DFT results

the Bethe-Salpeter equation (on r2SCAN's bands) gives Ba4Bi2ScTaO12 [P2/m] (gap: G0W0) a binding energy of the lowest singlet exciton by the Bethe-Salpeter equation of 0.299 eV, a total oscillator strength of the first bright exciton of 1.48 per nm³ and a best-polarised oscillator strength of the first bright exciton of 4.4 per nm³. r2SCANh gives tetragonal As4GaLi [P4_1] (remark: without LO-TO splitting) a highest zone-center phonon of 461 cm⁻¹. TASK predicts that YTiNbO6 [P21/c] has a calculated excess of the least direct gap over the band gap in TASK of 0.00 eV. r²SCAN gives orthorhombic Be3Ni [Immm] a bulk modulus of 162 GPa. r2SCAN+U predicts that orthoferrite FeO3Sm [Pnma] (remark: 4f moments left out) has a largest atomic moment of 3.93 μB, a magnetisation of 0.00 T and a lead of parallel spins over the best other order of -218 meV per magnetic atom. In experiments on it, the saturation magnetisation is 0.00839 T (orthorhombically distorted perovskite). phonons at Γ and the response to a field (r2SCAN) predicts that tetragonal Cu2GeMgTe4 [I-42m] (temperature: 900, bands: hse06, carriers: holes, doping: 19) has a static permittivity, as AMSET was given it of 14.2 and a polar phonon's effective energy of 28 meV. HSE06 gives tetragonal BaCaFe2N2 [P-4m2] a calculated band gap of 0.00 eV. r²SCAN gives the (010) surface plane of η-AuSn4 [Ccce] a work function of 4.05 eV. r2SCAN, from the optical spectrum gives trigonal Hf2S2Se [P3m1] a plasma energy of the free electrons of 3.75 eV. r2SCAN+U predicts that monoclinic Ga2O7Ti3 [P2_1/m] has a volume of 13.6 Å³ per atom. HSE06 predicts that cubic Ag7AsS4Se2 [P2_13] has a calculated least direct gap of 1.31 eV. r2SCAN+rVV10 predicts that hexagonal Cl3Ta [P-62m] has a formation energy of -1.41 eV per atom. Experimentally, Cl3Ta (phase not stated) has a formation enthalpy of -553.5 kJ/mol (298 K). r²SCAN predicts that NiGeTe [Pca21] has a volume of 18.6 Å³ per atom. r²SCAN gives tetragonal BS [I4/m] a magnetic moment of 0.00 μB per atom. Boltzmann equation in r2SCAN+U predicts that tetragonal Hf2O6Ti [P4_2/mnm] (temperature: 300) has a mean lattice thermal conductivity in r2SCAN+U at 300 K of 9.40 W/(m K), a lattice thermal conductivity in its worst direction at 300 K by the Boltzmann equation in r2SCAN+U of 8.94 W/(m K), a ratio of the best direction's lattice thermal conductivity to the worst's at 300 K by the Boltzmann equation in r2SCAN+U of 1.14, a mean width of the phonons, as a share of their frequency, at 300 K by the Boltzmann equation in r2SCAN+U of 2.65 % and a share of the lattice thermal conductivity that is tunnelling between modes at 300 K by the Boltzmann equation in r2SCAN+U of 6.02 %. the bands' velocities (r2SCAN, with PBEsol's spin-orbit correction) predicts that cubic AuLi2Sn [F-43m] (spin-orbit: if heavy) has a plasma energy in r2SCAN, with any correction for spin-orbit coupling of 6.53 eV.